First-principles data

With r2SCAN+rVV10, we obtain for Mn6AlGe (C2/m, No. 12) a density of 6.90 g/cc, an energy relative to competing phases of -15 meV per atom, a cohesive energy (E_coh) of 3.77 eV atom⁻¹ and a N(EF) of 0.46 per eV per atom.
With DFT (r2SCAN), we obtain for Sc3HfSi8 (Pmm2, No. 25) a density of 4.47 g/cc, an energy relative to competing phases of 48 meV per atom, a cohesive energy (E_coh) of 5.18 eV atom⁻¹ and a N(EF) of 0.29 per eV per atom.
When GaSb (F-43m) is measured, the density is 5.62 g/cm³ (298 K) and the cohesive energy is 2.96 eV per atom (heats of formation). Calculations on zinc-blende gallium antimonide (non-spin-polarized) with r2SCAN+rVV10 yield a density of 5.58 g/cc and a cohesive energy (E_coh) of 3.11 eV atom⁻¹.
With DFT (r2SCAN), we obtain for TcSi7O16 (P1, No. 1) a density of 2.47 g/cc, an energy relative to competing phases of 141 meV per atom and a cohesive energy (E_coh) of 6.23 eV atom⁻¹.
With DFT (r2SCAN), we obtain for Mg(IO3)2 (P21) a density of 4.65 g/cc, an energy relative to competing phases of -116 meV per atom and a cohesive energy (E_coh) of 3.36 eV atom⁻¹.
Calculations on CdZnSe2 (P-4m2, No. 115) with r2SCAN+rVV10 yield a density of 5.51 g/cc, an energy relative to competing phases of 14 meV per atom and a cohesive energy (E_coh) of 2.86 eV atom⁻¹.
Calculations on Dy2AlS (Cmcm) with DFT (r2SCAN) yield a density of 7.00 g/cc, an energy relative to competing phases of 8 meV per atom and a N(EF) of 0.43 per eV per atom.
With r2SCAN+rVV10, we obtain for LiSrN (Pnma, No. 62) a density of 3.67 g/cc and a cohesive energy (E_coh) of 3.43 eV atom⁻¹.